First-principles data

PBE0-1/3 gives ordered Hf₀.₅Zr₀.₅Se₂ in P2/m (remark: doubtful: it includes the strain energy of another functional's geometry) an energy relative to the composition-weighted average of ZrSe₂ and HfSe₂ in their R3̄m forms of 0.600 meV atom⁻¹.
HSE06 predicts that ScNbFeSiGe in Cm has a mean density of states in a window of roughly ±0.4 eV centred on EF of 0.487 states/eV per atom.
optB88-vdW predicts that the neutral Sr vacancy (V_Sr) in BaSrAg₂Zn₂ in P3̄m1 (24-atom supercell, referenced to the pure elements) (remark: doubtful: it includes the strain energy of another functional's geometry) has a formation energy of 2.45 eV.
PBEsol+D3(BJ) gives the neutral P vacancy (V_P) (site 1 of 3) in Al₇P₆As in Imm2 (28-atom supercell, referenced to the pure elements) (remark: doubtful: it includes the strain energy of another functional's geometry) a formation energy of 4.04 eV.
GAM predicts that substitutional Mn on the Cu site (Mn_Cu) in Ti₄CuGaN₂ in P6̄m2 (on 1 of 4 sublattice sites) has a substitutional energy of -0.29 eV.
r²SCAN gives a Ta substitutional (Ta_Pd) in fcc palladium (1.85% Ta-doped) a mean density of states in a window of roughly ±0.4 eV centred on EF of 1.585 states/eV per atom.
SOGGA11 predicts that Hf substituting for W (site 1 of 2) in TiTaW2Co12 in Amm2 (1 in 4) (remark: doubtful: it includes the strain energy of another functional's geometry) has a substitutional energy of -0.69 eV.
r²SCAN+SOC gives TiPt₅ (100) in Cmmm (9.7 Å thick) a surface energy σ of 2.32 J/m2.
N12 gives Mg₂Zn₃S₄Te (112̄0) in R3m (3.9 Å thick) an E_vac − E_VBM of 5.68 eV.
PET-OMat-S (machine-learned potential) predicts that substitutional Fe on the W site (Fe_W) (next to 2 Ge and 8 Si) in WMoGeSi₃ in P4/mmm (on 1 of 8 sublattice sites) has a substitutional energy of 0.95 eV.
PBEsol predicts that Mn substituting for Ge (site 1 of 2) in Ge in P43212 (1 in 48) has a total spin moment per cell of 3 μ_B and a maximum atom-resolved spin moment of 3.148 μ_B.
rVV10 predicts that a free-standing 2D crystal of ordered HfSe₁.₅Te₀.₅ in Pm (2-layer) has an E_vac − E_CBM of 5.04 eV.
r²SCAN predicts that ZrTiV₂Mo₄N₈ in C2/m has a mean density of states in a window of roughly ±0.4 eV centred on EF of 0.432 states/eV per atom and an energy relative to the composition-weighted average of ZrVMo₂N₄ and TiVMo₂N₄ in their P2/m forms of 6.270 meV atom⁻¹.
HSE06 predicts that MoCu₂Ru₂Ni₃ in Pmm2 has a mean atomic volume of 12.3 A^3/atom.
PBEsol+DMFT predicts that Ni2CuAl4 in I4/mmm has a maximum PM-phase persistent d-shell moment of 0.047 μ_B, an instantaneous d-shell moment (maximum over sites) of 0.938 μ_B and a ratio of the quasiparticle effective mass to the band mass of 1.133.
mTASK predicts that D0a NbNi₃ (001) (13.5 Å thick) (remark: doubtful: the run may have ended in a false, metastable or unconverged electronic or spin state) has a work function of 3.63 eV.